DFT results

tetragonal W₈Hg [I4/mmm, tetragonal] was studied in DFT-r2SCAN, where its density of states within about 0.2 eV of the Fermi level equals 0.691 states/eV per atom.
Ca2InSbO6 [C2/m] was studied in DFT-HSE06, where its lowest optical phonon at the zone centre (negative if imaginary) equals 61.45 cm⁻¹.